First-principles data

an In1 Pb4 Te5(110) slab [I4/mmm] (12.8-Å-thick slab) was studied in PBEsol, where its E_vac − EF equals 4.21 eV. The (11-20) surface of millerite (NiS) [R3m] (18.8 Å film) was studied in optB86b-vdW, where its E_vac − EF equals 5.38 eV. Within PBE, a Ge1 Ni1 Ti1(010) slab [Pnma] (5.6-Å-thick slab) is found to have an E_vac − EF of 4.51 eV. Within r2SCAN, the (100) surface of PtNiGeSi [P21] (14.6 Å film) is found to have an E_vac − EF of 4.78 eV. a trigonal barium disilicide(11-20) slab (6.1-Å-thick slab) was studied in LDA, where its E_vac − EF equals 3.52 eV. Within PBEsol+D3(BJ), a neutral Ga vacancy (site 1 of 8) in a sheet of Ga8Se5S3 (32-atom cell) (remark: doubtful) is found to have an E_vac − EF of 5.91 eV. a Fe2 Ni1(110) slab [I4/mmm] (3.5-Å-thick slab) was studied in PBEsol, where its E_vac − EF equals 4.62 eV. The (001) surface of FeNi2 [P2/m] (12.1 Å film) was studied in optB88-vdW, where its E_vac − EF equals 4.87 eV.